DFT results

Calculations on a surface Ta atom (bonded to H and 10 Ta, and to C of the adsorbate; 0.1 Å above the adsorbate-free surface's top heavy atom) beside intact adsorbed SiMe3(NHSiMe3) on bare (110)-oriented tantalum surface (at a coverage of 0.81/nm²) with r2SCAN on r2SCAN+rVV10 geometries yield a ground-state Bader charge of Ta of 0.03 e and a final-state partial charge on Ta from Bader analysis, including the charge of the core hole of -0.67 e.